formula; space group; functional; magnetic moment per atom [μ_B/atom]
Sc5Ge2Bi; I4/mcm; r2SCAN; 0.25